First-principles data

Crystal & Symmetry & Case & Functional & Remark & Result \\
\hline
O-site F dopant in amorphous InGaZnO (In/Ga/Zn = 1/4/1) & - & O site, d(Ga–O) = 1.81, 1.87 Å and d(Zn–O) = 1.94 Å in the defect-free cell & DD-PBE0 & a learned potential made the glass; not checked against measurements; one site in one model & ΔE$_{rxn}$ of O vacancy filling (½F$_{2}$ reference, charge 0 → +1, E$_{F}$ = E$_{C}$, negative when favored) -3.37 eV; ΔE$_{rxn}$ of O vacancy filling (½F$_{2}$ reference, charge +2 → +1, E$_{F}$ = E$_{C}$, negative when favored) -4.83 eV \\
the aqueous cleavage of the Si-O bond of Si(OH)3-OSi(OH)3 (a cluster model of SiO2) by water & - & 2 further explicit waters, in pure water, associative path & ωB97M-V/SMD//B3LYP-D4 & this method missed its lab check & gas-phase electronic term ΔE‡_gas of the Gibbs energy of activation at 25 °C -8.9 kJ/mol; continuum solvation term of the activation Gibbs energy ΔG‡ at 25 °C 32.4 kJ/mol; ΔZPE term of the free-energy barrier ΔG‡ at 25 °C 10.7 kJ/mol; thermal enthalpy contribution to ΔG‡ at 25 °C -9.2 kJ/mol; −TΔ‡S (25 °C) 63.5 kJ/mol \\
m-HfO$_{2}$ & - & (Ti$_\text{Hf}$–V$_\text{O}$) defect complex, charge +1, spin 1/2, on the O site with 3 Hf at a mean 2.08 Å, about C1 symmetry, nucleus: Ti with 6 O at 1.96 to 2.28 Å, part of the defect and with the most spin & PBEsol on HSE06 geometries & transition-metal guests' couplings missed their lab check; much of the isotropic part may be the PAW potential's error; the orbital term is left out, and may be large & ⁴⁷Ti Fermi contact term a$_{iso}$ 9.30 MHz \\
gas-phase dissociative electron attachment e⁻ + Mo(MeCp)(CO) → Mo(CO) + MeCp⁻ & - & - & r2SCAN-D4//ωB97X-D3(BJ) & not checked against measurements; a ground state's spin is unsure & 0 K thermochemical limit for the reaction 2.28 eV \\
silanol-terminated SiO$_{2}$ (α-cristobalite, (101) face) with 4.9 single ≡Si–OH sites per nm² & - & Al atom (bonded to 4 Cl) of intact adsorbed Al2Cl6, surface coverage 0.61 nm⁻² & r2SCAN on r2SCAN+rVV10 geometries & partly dissociated, with a bond stretched by over 18%; at best metastable, as a reacted form is lower & atoms-in-molecules (AIM) charge on Al in the ground state 2.38 e; final-state Bader charge of Al, including the core-hole charge 2.53 e; Bader electron gain ΔN of the adsorbate in response to core ionization (overestimates the transferred charge) 0.07 \\
RuCp2 adsorbed on GaN(0001), with NH2 on three in four of the top Ga atoms and NH3 on the rest & - & associative (non-dissociative) adsorption at 0.95 nm⁻² & r2SCAN+rVV10 & not checked against measurements; the slab has an unscreened polarization field & energy of adsorption, negative when adsorption is favorable -0.54 eV \\
Al-substituted wurtzite Ga$_{0.75}$Sc$_{0.25}$N (8.33% cation-site substitution) & - & zero stress, one Ga$_{32}$Sc$_{12}$Al$_{4}$N$_{48}$ special quasirandom structure (SQS) & r2SCAN+rVV10 & - & average Bader charge per Ga atom 1.65 e; average Bader charge per Al atom 2.49 e; average Bader charge per Sc atom 1.89 e; average Bader charge per N atom -1.78 e \\
gaseous Co(CH3N(CH3)CH2CHN(CH3)CH3)Cl2 & - & - & ωB97M-V//ωB97X-D3(BJ) & spin-contaminated & energy of the quintet relative to the triplet 20.2 kJ/mol \\
InGaZnO$_{4}$ in the amorphous phase & - & O atom (bonded to 1 In, 1 Ga and 2 Zn; 3.99 Å from the defect) at interstitial H (charge -1; as a hydroxyl; nearest metals In at 2.5 Å, Ga at 2.6 Å, Ga at 2.7 Å, In at 2.8 Å and Ga at 2.9 Å) & LAK on r2SCAN geometries & such values missed their lab check; a learned potential made the glass; metals trap two of the electrons, and in HSE06 such forms are almost never as stable as charge +1 & nuclear quadrupole coupling constant C_Q of ¹⁷O -2.48 MHz \\
beta-Ga$_{2}$O$_{3}$ & C2/m, #12 & N$_\text{O}$, at the O site with 3 Ga neighbors (average distance 1.91 Å), spin moment 0 μB in the +3 charge state and 1 μB in the +2 charge state, with the +3 charge state in a metastable structure & HISS & one charge is never the lowest (negative U); a lower electronic state was found; such values missed their lab check & E$_{rel}$ (q = +3, from the q = +2 geometry) 1.61 eV; Huang–Rhys factor in charge state +3, starting from the geometry of charge state +2 41; effective mode energy in charge state +3, one-dimensional +3/+2 configuration coordinate 35 meV; E$_{rel}$ (q = +2, from the q = +3 geometry) 1.69 eV; Huang–Rhys factor in charge state +2, starting from the geometry of charge state +3 43; effective mode energy in charge state +2, one-dimensional +3/+2 configuration coordinate 36 meV \\
reactant complex of the gas-phase protolysis Ir(C2H4)2Cp + HCOOH → Ir(C2H4)2(HCOO) + CpH & - & in the singlet electronic state & PBE0-D3(BJ)//ωB97X-D3(BJ) & not checked against measurements & H$_{rel}$ (298 K, separated reactants as zero) -39.5 kJ/mol \\
transition state of the gas-phase oxidative addition Rh(MeCp) + H2O → RhH(MeCp)(OH) & - & singlet pathway & ωB97X-D3(BJ) & - & d(O–H) of the breaking bond 1.34 angstrom; breaking-bond O-H MBO 0.38; forming Rh–O bond length 2.07 angstrom; MBO(Rh···O) for the bond being formed 0.49; forming Rh–H bond length 1.60 angstrom; MBO(Rh···H) for the bond being formed 0.60 \\